rhombohedral Al5P2Sb3 (#160), (11-20) surface, d_slab = 4.2 Å by DFT (PBEsol) => valence band maximum below the vacuum level 5.48 eV
monoclinic Mg2Cd3Te5 (#5), (100) surface, d_slab = 10.2 Å by DFT (PBEsol) => valence band maximum below the vacuum level 5.24 eV
monoclinic CaTlBr3 (#11), two-dimensional structure, number of layers: 1 by rVV10 => valence band maximum below the vacuum level 6.49 eV
AgTlS (Pnma), (010) surface, 4.3 Å film by MS0 => valence band maximum below the vacuum level 4.32 eV
In2Ga2S3Te3, two-dimensional structure by vdW-DF2 (remark: doubtful) => valence band maximum below the vacuum level 5.06 eV
rhombohedral Ga3AlN2P2 (#160), (11-20) surface, d_slab = 8.8 Å by vdW-DF3-opt2 => valence band maximum below the vacuum level 5.27 eV
Hf2TiS6, neutral S vacancy defect in a sheet, 36-atom simulation cell by hybrid DFT (HSE06) => valence band maximum below the vacuum level 6.16 eV
Na2ZnPH (P21/m), (010) surface, 9.9 Å film by DFT (PBEsol) => valence band maximum below the vacuum level 4.04 eV
Sr2ScO3F (P4/nmm), (100) surface, 10.1 Å film by DFT (PBEsol) => valence band maximum below the vacuum level 4.01 eV
monoclinic Ga3Al2P5 (#5), (100) surface, d_slab = 4.3 Å by DFT-LDA => valence band maximum below the vacuum level 5.14 eV
orthorhombic Ga2BAs2Sb (#44), (100) surface, d_slab = 7.8 Å by DFT-LDA => valence band maximum below the vacuum level 5.23 eV
monoclinic FeCr2Se4 (#12), (010) surface, d_slab = 9.0 Å by DFT (r2SCAN) => valence band maximum below the vacuum level 5.03 eV
BiSbSeTe2, two-dimensional structure by HSE12s (remark: doubtful) => valence band maximum below the vacuum level 5.52 eV
rhombohedral CaS2C2O6F6 (#148), two-dimensional structure, number of layers: 1 by r²SCAN+D4 => valence band maximum below the vacuum level 8.43 eV
orthorhombic PdF4 (#43), (100) surface, d_slab = 13.8 Å by HISS (remark: doubtful: the k-points may have missed a band edge, or a crossing of bands) => valence band maximum below the vacuum level 11.10 eV
orthorhombic Rb2MgHF3 (#71), (100) surface, d_slab = 8.1 Å by DFT (r2SCAN) => valence band maximum below the vacuum level 4.55 eV